## SiO2 layer on Si(001) (model no. 2), Si dangling bond (backed by three Si, a centre of the Pb family) near the interface, 1.2 Å into the Si from interface 2, total charge 0, reaction: Si-H + H′2 → Si-H′ + HH′
HSE06 + transition-state theory with a kT/h prefactor results
remark: one path at one site in one model; the reactants have a lower arrangement; this method missed its lab check
log10(k_f/s⁻¹) with zero-point energy correction at 125 °C: -16.7
log10(k_f/s⁻¹) with zero-point energy correction at 400 °C: -4.4

## AlMe2Cl adsorbed on bare cubic TaN(100), distorted, coverage 0.65 per nm², intact
r2SCAN+rVV10 results
remark: the thin slab distorts; the surface is metastable, as it has a lower form
minimum C-Ta distance between adsorbate C and surface Ta: 2.61 Å
minimum Cl-Ta distance between adsorbate Cl and surface Ta: 2.60 Å
minimum Al-N distance between adsorbate Al and surface N: 1.86 Å
largest change in aluminum-chlorine bond length on adsorption: 0.155 Å
largest change in aluminum-carbon bond length on adsorption: 0.072 Å

## β-Ga2O3 (C2/m) with Zr on 2.5% of the Ga sites (9.5×10²⁰ cm⁻³), periodic array of neutral dopants, site beside 6 O, at the undoped r2SCAN lattice, no spin-orbit coupling
DFT-r2SCAN results
remark: not checked against measurements
Fermi velocity relative to that of the undoped band, corrected for supercell zone folding: 0.97
retained spectral weight (unfolded band, Fermi surface): 96 %
Zr-derived fraction of the band at the Fermi level E_F: 1.4 %
projected weight of the undoped band on the atom to be replaced, at the Fermi surface: 1.3 %

## the reaction CF2O* → CFO* + F* on Cu(111)
rev-vdW-DF2 results
remark: not checked against measurements
ΔE_rxn (species adsorbed separately): -0.35 eV

## neutral He atom interacting with a neutral Mo atom in vacuum, lowest electronic state found, relative to the separate atoms
scalar-relativistic LDA results
remark: not checked against measurements
E_int at R = 1.3 Å: 4.980 eV
E_int at R = 1.4 Å: 3.365 eV
E_int at R = 1.5 Å: 2.401 eV
E_int at R = 1.6 Å: 1.650 eV
E_int at R = 1.8 Å: 0.784 eV
E_int at R = 2 Å: 0.405 eV

## formation of the Os(OH)3⁺/OH⁻ ion pair in electron collisions with free Os(OH)4 molecules
r2SCAN-D4//ωB97X-D3(BJ) results
remark: not checked against measurements; a ground state's spin is unsure
thermochemical reaction threshold ΔE(0 K): 9.32 eV

## gas-phase dissociative electron attachment e⁻ + Et2S2 → CH3CH2S⁻ + CH3CH2S, parent molecule: diethyl disulfide
B2GP-PLYP-D3(BJ)//ωB97X-D3(BJ) results
remark: not checked against measurements
thermochemical reaction threshold ΔE(0 K): 0.88 eV

## paratellurite (tellurium dioxide), Cu atom occupying a Te lattice site (CuTe)
DFT-r2SCAN results
remark: this charge state isn't settled
shortest Cu–O bond length, q = -3: 1.89 Å
off-centre displacement of the Cu atom at charge -3: 0.82 Å

## amorphous 1:2:1 indium-gallium-zinc oxide, Ga atom (neighbours O at 1.90, 1.94, 1.96, 1.99 and 2.09 Å; nearest metal In at 2.87 Å; 3.3 Å from the defect) at interstitial H (charge 0; as H on metal; nearest metals Zn at 1.7 Å, Ga at 2.5 Å, Ga at 2.8 Å, Ga at 2.9 Å and In at 2.9 Å)
DFT-r2SCAN results
remark: a learned potential made the glass; this form is never the stable one in HSE06
s-channel spin population in the atom's projector augmented-wave sphere: -0.001 electrons
p-orbital spin population in the atom's PAW sphere: -0.001 electrons
n_d↑ − n_d↓ in the atom's PAW sphere: 0.001 electrons

## gaseous BeS, name: beryllium monosulfide
binary-encounter-Bethe (BEB) theory on Hartree-Fock orbitals with an ωB97M-V threshold results
remark: not checked against measurements
peak electron-impact total ionization cross section (TICS): 7.32 Å²
electron energy E_max at peak ionization cross section: 50 eV

## reaction H2* → 2 H* on Mo(110) precovered with 2.3 PhEt per nm², 1.75 nm² cell, PhEt: ethylbenzene
RPBE//rev-vdW-DF2 results
remark: it may split as it lands
forward activation barrier from the adsorbed reactant: 0.02 eV

## [TiO(H2O)5]²⁺(aq) + NH3(aq) ⇌ [TiO(NH3)(H2O)4]²⁺(aq) + H2O
DLPNO-CCSD(T)/CBS//B3LYP-D4 plus ωB97M-V/SMD solvation with no outer waters results
remark: not checked against measurements, and ωB97M-V/SMD's mean absolute error on binding constants is 8.1 log units
log_10 K (25 °C): 5.1

## bare α-Al2O3(0001), C atom (in C5HF6O2; bonded to H and 2 C) of reacted hexafluoroacetylacetone (enol) (split into C5HF6O2 (on Al) and H (on O)), coverage 0.73 per nm²
r2SCAN+rVV10 results
remark: other products may be lower
d_C-H: 1.08 Å
length of the shortest carbon–carbon bond: 1.39 Å
d_max(C–C): 1.40 Å
height above the topmost non-hydrogen atom of the adsorbate-free surface: 3.2 Å

## B2CIr2La [I4/mmm], r2SCAN structure
r2SCAN + spin-orbit coupling + Boltzmann transport with a constant mean free path results
remark: not checked against measurements
three-axis-averaged transverse orbital Δρ/ρ(0) at Bℓ = 100 T nm (ℓ the mean free path): 0.47 %
three-axis-averaged transverse orbital Δρ/ρ(0) at Bℓ = 1000 T nm (ℓ the mean free path): 18 %
orbital Δρ/ρ (B ∥ I, three-axis average, Bℓ = 100 T nm): 0.15 %
orbital Δρ/ρ (B ∥ I, three-axis average, Bℓ = 1000 T nm): 7.8 %

## H-covered AlN(000-1), reaction InCH3(g) → InCH3* (adsorption of a growth species), H on three top atoms in four, 1.00 nm² cell
r2SCAN+rVV10 results
shortest bond from the adsorbed In to the surface's N: 2.41 Å

## loss of Br⁺ from gas-phase SiClBrI⁺ leaving neutral SiClI
ωB97M-V//ωB97X-D3(BJ) results
remark: not checked against measurements
reaction energy for dissociation at 0 K: 6.28 eV